DFT results

Within WC, In4AsPBi2 (space group I-4) is found to have a maximum zone-centre vibrational frequency of the computational cell of 293.9 cm^-1 and an enthalpy of mixing ΔH_mix from the I-42d end members In2AsBi and In2PBi of 0.461 meV atom⁻¹.